Q: What does r2SCAN give for a tantalum–nitrogen defect pair (Ta_Hf–N_O) in m-HfO₂ (on the O site with 4 Hf neighbours at a mean 2.20 Å, net spin 0 μB at charge 0 and 1 μB at charge -1) (remark: such values missed their lab check)?
A: The Franck–Condon shift dFC in charge state 0, from the geometry of charge state -1 is 0.74 eV, the Huang–Rhys factor for lattice relaxation after the charge-state change -1 → 0, evaluated in charge state 0 is 14, the effective phonon energy ħΩ in charge state 0, along the 0/-1 configuration coordinate is 44 meV and the effective phonon energy ħΩ in charge state -1, along the 0/-1 configuration coordinate is 40 meV.

Task: estimate the HSE06 result for a phosphorus–phosphorus defect pair (P_Si–P_Si) in α-quartz O₂Si (net spin 1 μB at charge -1 and 0 μB at charge -2, in a metastable form at charge -2) (remark: one charge is never the lowest (negative U); it has rearranged away from the named sites; such values missed their lab check).
Answer: Franck–Condon shift dFC in charge state -1, from the geometry of charge state -2 2.26 eV and Franck–Condon shift dFC in charge state -2, from the geometry of charge state -1 2.46 eV